DFT results

When F6MoSr [No. 12] is calculated with r²SCAN, the DOS within ~0.2 eV of EF is 0.690 states/eV per atom, the degree of spin polarisation around EF is 100 % and the largest single-site spin moment (m_max) is 1.732 μ_B.

We ran PBEsol+SOC on CrFe5Tl2 [No. 139] and found that its DOS within ~0.2 eV of EF is 0.814 states/eV per atom, its largest single-site spin moment (m_max) is 2.429 μ_B and its maximum absolute m_orb over all atomic sites is 0.063 μ_B.

We ran GGA-PBEsol on C4Zr3 [No. 71] (on the lattice of Zr3B4) and found that its DOS within ~0.2 eV of EF is 0.352 states/eV per atom.

When Ni7Pd2 [No. 189] is calculated with PBEsol+SOC, the DOS within ~0.2 eV of EF is 1.904 states/eV per atom, the largest single-site spin moment (m_max) is 0.734 μ_B and the maximum absolute m_orb over all atomic sites is 0.067 μ_B.

We ran TPSS on vanadium monosulfide (VS) [No. 62] and found that its DOS within ~0.2 eV of EF is 0.894 states/eV per atom.

When Au3GeSr [No. 129] is calculated with GGA-PBEsol, the DOS within ~0.2 eV of EF is 0.434 states/eV per atom.

We ran r²SCAN on GeLuRu2Si [No. 107] (on the lattice of LaRu2GeSi) and found that its DOS within ~0.2 eV of EF is 0.494 states/eV per atom.

When Hf3B2N [P-3m1] is calculated with r²SCAN, the DOS within ~0.2 eV of EF is 0.249 states/eV per atom.

We ran vdW-DF-cx on Co4Cu3 [I4/mmm] and found that its DOS within ~0.2 eV of EF is 0.927 states/eV per atom, its degree of spin polarisation around EF is -63.44 % and its largest single-site spin moment (m_max) is 1.487 μ_B.

When molybdenum diphosphide (MoP2) [No. 36] (at 9 GPa) is calculated with HISS, the DOS within ~0.2 eV of EF is 0.105 states/eV per atom.

We ran LDA (VWN) on Au4PtZn4 [No. 139] and found that its DOS within ~0.2 eV of EF is 0.342 states/eV per atom.

We ran HSE on Al3MoRu2 [No. 123] and found that its DOS within ~0.2 eV of EF is 0.276 states/eV per atom.

We ran LAK on GeSn3 [No. 122] (on the lattice of Sn3Pb) and found that its DOS within ~0.2 eV of EF is 0.506 states/eV per atom.

When C2HfZr2 [No. 156] is calculated with r²SCAN, the DOS within ~0.2 eV of EF is 0.232 states/eV per atom.

We ran GGA-PBEsol on BaHg2P2 [P-3m1] (on the lattice of RaHg2P2) and found that its DOS within ~0.2 eV of EF is 0.064 states/eV per atom.

When dimolybdenum trisulfide (Mo2S3) [No. 11] (+1.5% uniaxial strain along [010]) is calculated with GFN1-xTB (tight binding) (remark: doubtful: it relaxed to a cell whose proportions differ from the given one's by over 8%), the DOS within ~0.2 eV of EF is 0.263 states/eV per atom, the E_strained − E_unstrained is 1.153 meV per atom and the uniaxial stress σ (positive in tension) is 1.576 GPa.

We ran r²SCAN on Al5Pt2Ti [No. 139] (-2.4% uniaxial strain along [100]) and found that its DOS within ~0.2 eV of EF is 0.285 states/eV per atom, its E_strained − E_unstrained is 5.133 meV per atom and its uniaxial stress σ (positive in tension) is -4.597 GPa.

We ran r²SCAN+D3(BJ) on Br4OOsRb [No. 12] (on the lattice of KOsOBr4) (remark: doubtful: the average over energy may be far from the value at the Fermi level itself, and can even change the other way) and found that its DOS within ~0.2 eV of EF is 0.842 states/eV per atom.

We ran r²SCAN+rVV10 on HfSe2Te2Ti [No. 8] and found that its DOS within ~0.2 eV of EF is 0.220 states/eV per atom.

When AgAuPd6 [No. 123] (on the lattice of Pd6AuCu) is calculated with DFT-LDA (remark: doubtful), the DOS within ~0.2 eV of EF is 1.025 states/eV per atom.

When Fe2Mn2NiPdPt2 [No. 12] is calculated with N12, the DOS within ~0.2 eV of EF is 1.150 states/eV per atom, the degree of spin polarisation around EF is -61.36 % and the largest single-site spin moment (m_max) is 3.490 μ_B.

We ran GGA-PBEsol on AlB2-type titanium diboride (+3.6% uniaxial strain along [11-20]) and found that its DOS within ~0.2 eV of EF is 0.131 states/eV per atom, its E_strained − E_unstrained is 19.87 meV per atom and its uniaxial stress σ (positive in tension) is 21.51 GPa.

When Au5Rh [No. 12] is calculated with r²SCAN, the DOS within ~0.2 eV of EF is 0.620 states/eV per atom.

When Nb2AlN [P63/mmc] (-1.2% biaxial strain in the (10-10) plane) is calculated with BEEF-vdW, the DOS within ~0.2 eV of EF is 0.276 states/eV per atom.

We ran GGA-PBEsol on simple cubic barium bismuthate (at 2 GPa) and found that its DOS within ~0.2 eV of EF is 0.160 states/eV per atom, its Hill shear modulus is 64.68 GPa, its E_VRH is 166.2 GPa, its c11 is 252.4 GPa, its c12 is 66.61 GPa and its c44 is 50.57 GPa.

We ran r²SCAN on Au5Bi2In2 [No. 164] (on the lattice of Au5In2Sb2) (remark: doubtful) and found that its DOS within ~0.2 eV of EF is 0.373 states/eV per atom.

We ran GGA-PBEsol on AgTlO2 [R-3m] (+3.6% biaxial strain in the (11-20) plane, other dimensions held) and found that its DOS within ~0.2 eV of EF is 0.276 states/eV per atom, its average Fermi velocity is 2.269 10⁵ m/s, its E_strained − E_unstrained is 31.09 meV per atom and its half-trace of the in-plane stress tensor (compression negative) is 8.113 GPa.

When AuPd2V [No. 63] is calculated with MS-B86bl (remark: not the ground state), the DOS within ~0.2 eV of EF is 0.766 states/eV per atom, the degree of spin polarisation around EF is 64.66 % and the largest single-site spin moment (m_max) is 1.737 μ_B.

When C4Cr2SiZr [No. 156] is calculated with MS-PBEl, the DOS within ~0.2 eV of EF is 0.468 states/eV per atom.

When LaNaNb2O6 [No. 123] is calculated with AM05, the DOS within ~0.2 eV of EF is 0.285 states/eV per atom.

We ran GGA-PBEsol on AlNi3Sn2 [No. 123] (at 2.5 GPa) and found that its DOS within ~0.2 eV of EF is 0.335 states/eV per atom.

When Ga2O2Ti5Zr [No. 38] is calculated with optB88-vdW, the DOS within ~0.2 eV of EF is 0.653 states/eV per atom.